First-principles data

crystal; space group; case; functional; remark; electron band mass [m0]
HfBaSb2O8; C2/m; +1.5% biaxial strain in the (001) plane, other dimensions held; DFT-PBEsol; -; 0.45
ordered WS0.75Se1.25; Pm; +0.8% biaxial strain in the (001) plane; GFN1-xTB (tight binding); doubtful: it relaxed to a cell whose proportions differ from the given one's by over 8%; 0.74
Sr4PBiS; I4mm; -; DFT-HSE06; -; 0.13
Cs2PdHg2Cl8; C2/m; -; rVV10; -; 1.64
CuYS2; R-3m; -; DFT-r2SCAN; -; 0.70
PbGe2Cl6; C2/m; -2% uniaxial strain along [100]; DFT-HSE06; -; 0.51
Be3MgSe4; P-43m; +1.5% biaxial strain in the (001) plane; rSCAN; -; 0.42
Pb2LiNaS3; Cm; -; HSE12s+SOC; -; 0.39
TiSi2O6; C2; +5.4% shear strain between [001] and [010]; rSCAN; doubtful; 6.93
Ti2ZrBa3O9; Amm2; at 3 GPa; r²SCAN+rVV10; -; 0.67
TaScCa2O6; P4/mmm; -; mBJ; doubtful; 0.55
C3H6S; P2_1/c; at 1.5 GPa; r²SCAN+D3(BJ); doubtful; 2.62